Simulation summary

Calculations on monoclinic Cu₂SiS₃ with HSE06 yield a shortest bond length from Cu to its first coordination sphere of 2.291 Å and a maximum first-shell Cu–neighbour separation r_max of 2.385 Å.